According to rVV10, a V_Se[0] center (site 8 of 8) in monoclinic TaWMo₂Se₈ [Cm] (supercell size: 24 atoms, reference: pure elements) has a defect formation energy of 2.61 eV.
According to hybrid DFT (HSE06), the (11-20) surface of YScCSe [R3m] (8.9 Å film) has a calculated minimum vertical band gap of 1.335 eV.
At the DFT (r2SCAN) level, monoclinic LuWO₄ [P2/c] shows a shortest nearest-neighbor distance of 1.852 Å.
At the DD-RSH-CAM level, a Ge_B center (site 2 of 2) in β-CuB₄O₇ (1 of 16 replaced) shows a calculated energy separation between the highest filled and lowest empty states of 4.512 eV, a total spin magnetic moment of the cell of 3 Bohr magnetons and a maximum site-projected spin moment of 0.902 Bohr magnetons.
According to DFT (r2SCAN), the tetragonal HfTe₄(110) surface [P4/mcc] (18.4 Å thick) has an electronic density of states near the Fermi level (within about 0.2 eV) of 0.159 states/eV per atom.
At the DFT (r2SCAN) level, rhombohedral Y₅CN₄ [R3̄m] shows an average volume per atom of 15.0 Å³ per atom.
At the r²SCAN+rVV10 level, a Mo_Se center in trigonal Se (1.85% Mo doping) shows a lattice parameter along the a axis of 4.233 Å, a c-axis length of 5.061 Å, an average distance from the dopant site to its 2 nearest neighbors of 2.424 Å and a change in average atomic volume of -1.780 %.
At the BEEF-vdW level, the orthorhombic NbW₃Mo₈(010) surface [Cmmm] (14.1 Å thick) shows a calculated Eg of 0.00 eV.